DFT results

At the r²SCAN+rVV10 level, Rb2NaRhBr6 (space group P-3m1) shows a formation energy of -1.39 eV per atom.
At the DFT-r2SCAN level, tetragonal Sc2CeSi2H (space group I4/mmm, No. 139) shows a volume of 18.2 Å³ per atom.
According to DFT-r2SCAN, orthorhombic MnBeF4 (space group Cmcm, No. 63) has a net magnetic moment of 0.00 μB per atom.
At the LAK level, hexagonal MgLiP (space group P63mc, No. 186) shows a volume of 18.2 Å³ per atom.